| formula | symmetry | method | remark | net moment [μB/atom] |
|---|---|---|---|---|
| CdMn3Se4 | Pmma, #51 | r2SCAN+rVV10 | - | 0.00 |
| Bi2Cu2O5 | C2/c, #15 | r2SCAN+rVV10 | - | 0.00 |
| Cu2Ga2TaSe5 | Cm, #8 | r2SCAN+rVV10 | - | 0.00 |
| Ca3Fe4Sn13 | Pm-3n, #223 | DFT (LDA) | - | 0.00 |
| CuVF3 | F-43m, #216 | r2SCAN+U | - | 0.50 |
| CrF3 | R-3c | PBE0 | - | 0.00 |
| W2NiCu | P1, #1 | DFT (r2SCAN) | the magnetic order is undecided | 0.04 |
| Sr3IrO5 | Pnnm | DFT (r2SCAN) | - | 0.00 |
| LaMn3AlN4 | Pmm2, #25 | DFT (r2SCAN) | - | 0.12 |
| Y2Th2Cr8Al5GeC6 | Amm2, #38 | DFT (r2SCAN) | the magnetic order is undecided | 0.02 |
| VPt2Sb3 | Cm, #8 | r2SCAN+rVV10 | - | 0.03 |
| Ca8Ti5Re3O24 | P-1, #2 | r2SCAN+U | - | 0.00 |
| Zr7B8N3 | P-3m1 | DFT (r2SCAN) | - | 0.00 |
| Mn4Pt2Si | Pmmm, #47 | DFT (r2SCAN) | - | 0.00 |
| CuMgMnPtSe4 | R3m, #160 | r2SCAN+rVV10 | the magnetic order is undecided | 0.00 |
| TiMoN2 | P63/mmc | DFT (r2SCAN) | - | 0.00 |